First-principles data

## Ba2 Co1 O5 Y1 in No. 14
r2SCAN+U and HSE06 results
high-frequency dielectric constant: 4.00
ionic contribution to the dielectric constant: 16.9
refractive index n: 2.00
n_max − n_min: 0.083
normal-incidence reflectance below the band gap: 0.111
clamped-ion polarisability: 17.8 Å³ per formula unit